| Formula | Space group | Method | Result |
|---|---|---|---|
| Pr10Sb3Te3 | P-62m | DFT-r2SCAN | r2SCAN plasma frequency 2.95 eV; 300 K resistivity of 8-nm-wide square nanowires calculated with the r²SCAN functional 30.2 μΩ-cm; r2SCAN electron-phonon resistivity at 77 K in the Ziman approximation 8.33 μΩ-cm; electron transport lifetime τtr at 300 K (Drude model, r2SCAN) 13.4 fs; phonon-limited (1/ρ)(dρ/dT) at T = 300 K from r2SCAN 0.346 % per K; ρ_max/ρ_min over crystal directions in r2SCAN 2.83 |
| η-Hf₃N₂ | - | DFT-r2SCAN | r2SCAN plasma frequency 3.61 eV; 300 K resistivity of 8-nm-wide square nanowires calculated with the r²SCAN functional 37.7 μΩ-cm; phonon-limited electrical resistivity at 77 K from the Ziman formula 3.72 μΩ-cm; electron transport lifetime τtr at 300 K (Drude model, r2SCAN) 12.8 fs; phonon-limited (1/ρ)(dρ/dT) at T = 300 K from r2SCAN 0.409 % per K; ρ_max/ρ_min over crystal directions in r2SCAN 1.82 |
| NiIrSi | #216 | DFT-r2SCAN | r2SCAN plasma frequency 6.88 eV; 300 K resistivity of 8-nm-wide square nanowires calculated with the r²SCAN functional 14.6 μΩ-cm; r2SCAN electron-phonon resistivity at 77 K in the Ziman approximation 0.69 μΩ-cm; electron transport lifetime τtr at 300 K (Drude model, r2SCAN) 24.0 fs; phonon-limited (1/ρ)(dρ/dT) at T = 300 K from r2SCAN 0.372 % per K; ρ_max/ρ_min over crystal directions in r2SCAN 1.00 |
| Cu₂Te₃ | #51 | DFT-r2SCAN | r2SCAN plasma frequency 3.55 eV; 300 K resistivity of 8-nm-wide square nanowires calculated with the r²SCAN functional 54.0 μΩ-cm; r2SCAN electron-phonon resistivity at 77 K in the Ziman approximation 13.49 μΩ-cm; Drude scattering time τ at 300 K 6.35 fs; phonon-limited (1/ρ)(dρ/dT) at T = 300 K from r2SCAN 0.341 % per K; ρ_max/ρ_min over crystal directions in r2SCAN 2.00 |
| CaPt₂Au₄ | #139 | the bands' velocities (r2SCAN, with PBEsol's spin-orbit correction) | r2SCAN plasma frequency 4.01 eV |
| W3Si4 | I4/mmm | the bands' velocities (r2SCAN, with PBEsol's spin-orbit correction) | r2SCAN plasma frequency 2.55 eV |
| Hf₂GaSi | #11 | DFT-r2SCAN | r2SCAN plasma frequency 3.98 eV; 300 K resistivity of 8-nm-wide square nanowires calculated with the r²SCAN functional 20.9 μΩ-cm; r2SCAN electron-phonon resistivity at 77 K in the Ziman approximation 3.09 μΩ-cm; electron transport lifetime τtr at 300 K (Drude model, r2SCAN) 15.7 fs; phonon-limited (1/ρ)(dρ/dT) at T = 300 K from r2SCAN 0.368 % per K; maximum-to-minimum directional resistivity ratio 3.06 |
| CaAu₂Si₂ | #139 | DFT-r2SCAN | r2SCAN plasma frequency 5.70 eV; 300 K resistivity of 8-nm-wide square nanowires calculated with the r²SCAN functional 25.7 μΩ-cm; r2SCAN electron-phonon resistivity at 77 K in the Ziman approximation 2.39 μΩ-cm; electron transport lifetime τtr at 300 K (Drude model, r2SCAN) 11.3 fs; phonon-limited (1/ρ)(dρ/dT) at T = 300 K from r2SCAN 0.363 % per K; ρ_max/ρ_min over crystal directions in r2SCAN 1.55 |
| zirconium carbosulfide MAX phase | - | DFT-r2SCAN | r2SCAN plasma frequency 3.27 eV; 300 K resistivity of 8-nm-wide square nanowires calculated with the r²SCAN functional 37.5 μΩ-cm; r2SCAN electron-phonon resistivity at 77 K in the Ziman approximation 1.32 μΩ-cm; electron transport lifetime τtr at 300 K (Drude model, r2SCAN) 28.5 fs; phonon-limited (1/ρ)(dρ/dT) at T = 300 K from r2SCAN 0.435 % per K; ρ_max/ρ_min over crystal directions in r2SCAN 2.02 |
| Ni₅SbTe₂ | #139 | DFT-r2SCAN | r2SCAN plasma frequency 3.83 eV; 300 K resistivity of 8-nm-wide square nanowires calculated with the r²SCAN functional 26.7 μΩ-cm; r2SCAN electron-phonon resistivity at 77 K in the Ziman approximation 5.22 μΩ-cm; electron transport lifetime τtr at 300 K (Drude model, r2SCAN) 11.5 fs; phonon-limited (1/ρ)(dρ/dT) at T = 300 K from r2SCAN 0.354 % per K; ρ_max/ρ_min over crystal directions in r2SCAN 10.98 |
| ZrNb₂C₂ | #71 | DFT-r2SCAN | r2SCAN plasma frequency 4.10 eV; 300 K resistivity of 8-nm-wide square nanowires calculated with the r²SCAN functional 21.1 μΩ-cm; r2SCAN electron-phonon resistivity at 77 K in the Ziman approximation 1.69 μΩ-cm; electron transport lifetime τtr at 300 K (Drude model, r2SCAN) 16.5 fs; phonon-limited (1/ρ)(dρ/dT) at T = 300 K from r2SCAN 0.443 % per K; ρ_max/ρ_min over crystal directions in r2SCAN 3.60 |
| CaAuIn₂ | #63 | the bands' velocities (r2SCAN, with PBEsol's spin-orbit correction) | r2SCAN plasma frequency 4.34 eV |